Calculations on MgHgCd (I4mm) with G₀W₀@r2SCAN yield a G0W0 electron lifetime at 2 eV of 11.0 fs, a G0W0 electron inelastic scattering length at 2 eV of 14.7 nm, a G0W0 electron inelastic scattering length at 5 eV of 3.8 nm, a hot-hole lifetime at 2 eV (G0W0) of 10.2 fs and a G0W0 hole inelastic mean free path at 2 eV of 12.2 nm.

With G₀W₀@r2SCAN, we obtain for Ir2Al3 (P-4c2) (start: r²SCAN) a G0W0 electron lifetime at 2 eV of 12.0 fs, a G0W0 electron inelastic scattering length at 2 eV of 5.6 nm, a hot-hole lifetime at 2 eV (G0W0) of 5.8 fs, a G0W0 hole inelastic mean free path at 2 eV of 0.9 nm and a G0W0 electron inelastic scattering length at 5 eV of 2.0 nm.

With G₀W₀@r2SCAN, we obtain for In4Al (I4/m) (start: r²SCAN) a G0W0 electron lifetime at 2 eV of 12.5 fs, a G0W0 electron inelastic scattering length at 2 eV of 19.5 nm, a hot-hole lifetime at 2 eV (G0W0) of 9.7 fs, a G0W0 hole inelastic mean free path at 2 eV of 12.8 nm and a G0W0 electron inelastic scattering length at 5 eV of 3.3 nm.

Calculations on CoTe2 (Pnma) (start: r²SCAN) with G₀W₀@r2SCAN yield a G0W0 electron lifetime at 2 eV of 4.3 fs, a G0W0 electron inelastic scattering length at 2 eV of 1.6 nm, a hot-hole lifetime at 2 eV (G0W0) of 3.7 fs, a G0W0 hole inelastic mean free path at 2 eV of 0.7 nm and a G0W0 electron inelastic scattering length at 5 eV of 2.2 nm.

With G₀W₀@r2SCAN, we obtain for ScWC2 (P6_3/mmc) a G0W0 electron lifetime at 2 eV of 10.8 fs, a G0W0 electron inelastic scattering length at 2 eV of 3.9 nm, a G0W0 electron inelastic scattering length at 5 eV of 1.0 nm, a hot-hole lifetime at 2 eV (G0W0) of 4.7 fs and a G0W0 hole inelastic mean free path at 2 eV of 1.4 nm.

Calculations on Mn2Fe3Ni3 (P-4m2) (start: r²SCAN) with G₀W₀@r2SCAN yield a G0W0 electron lifetime at 2 eV of 4.1 fs, a G0W0 electron inelastic scattering length at 2 eV of 1.5 nm, a hot-hole lifetime at 2 eV (G0W0) of 6.7 fs, a G0W0 hole inelastic mean free path at 2 eV of 0.8 nm, a G0W0 electron inelastic scattering length at 5 eV of 0.9 nm and a ratio of majority-spin to minority-spin electron inelastic mean free paths at 2 eV (G0W0) of 26.1.

Calculations on Mg5Cu12Al12 (I-43m) (start: r²SCAN) with G₀W₀@r2SCAN yield a G0W0 electron lifetime at 2 eV of 14.0 fs, a G0W0 electron inelastic scattering length at 2 eV of 7.5 nm, a hot-hole lifetime at 2 eV (G0W0) of 11.9 fs, a G0W0 hole inelastic mean free path at 2 eV of 4.3 nm and a G0W0 electron inelastic scattering length at 5 eV of 1.9 nm.

Calculations on LiTi3O4 (C2/m) (start: r²SCAN) with G₀W₀@r2SCAN yield a G0W0 electron lifetime at 2 eV of 2.6 fs, a G0W0 electron inelastic scattering length at 2 eV of 0.3 nm, a hot-hole lifetime at 2 eV (G0W0) of 1.7 fs, a G0W0 hole inelastic mean free path at 2 eV of 0.7 nm and a G0W0 electron inelastic scattering length at 5 eV of 0.3 nm.

With G₀W₀@r2SCAN, we obtain for Bi2Te3-type In2Te3 (R-3m) a G0W0 electron lifetime at 2 eV of 6.3 fs, a G0W0 electron inelastic scattering length at 2 eV of 3.6 nm, a G0W0 electron inelastic scattering length at 5 eV of 2.3 nm, a hot-hole lifetime at 2 eV (G0W0) of 4.1 fs and a G0W0 hole inelastic mean free path at 2 eV of 2.9 nm.

With G₀W₀@r2SCAN, we obtain for Ta2WOs (Fm-3m) a G0W0 electron lifetime at 2 eV of 15.3 fs, a G0W0 electron inelastic scattering length at 2 eV of 7.5 nm, a G0W0 electron inelastic scattering length at 5 eV of 1.3 nm, a hot-hole lifetime at 2 eV (G0W0) of 14.5 fs and a G0W0 hole inelastic mean free path at 2 eV of 6.7 nm.

With G₀W₀@r2SCAN, we obtain for HfCuSn (P63mc) a G0W0 electron lifetime at 2 eV of 5.7 fs, a G0W0 electron inelastic scattering length at 2 eV of 2.4 nm, a G0W0 electron inelastic scattering length at 5 eV of 0.9 nm, a hot-hole lifetime at 2 eV (G0W0) of 9.3 fs and a G0W0 hole inelastic mean free path at 2 eV of 4.1 nm.

Calculations on Cu2Si2As3P (C2) with G₀W₀@r2SCAN yield a G0W0 electron lifetime at 2 eV of 28.0 fs, a G0W0 electron inelastic scattering length at 2 eV of 12.1 nm, a G0W0 electron inelastic scattering length at 5 eV of 1.3 nm, a hot-hole lifetime at 2 eV (G0W0) of 2.5 fs and a G0W0 hole inelastic mean free path at 2 eV of 0.6 nm.